compound	symmetry	system	method	vacuum work function [eV]
MoNW(110)	I4_1md	4.5 Å film	DFT-r2SCAN	4.17